Simulation summary

crystal & symmetry & method & theoretical bandgap [eV] \\
\hline
InAl7N5AsP2 & Pm & LDA & 0.00 \\
BaS2Se2Y2 & No. 66 & HSE06 & 3.06 \\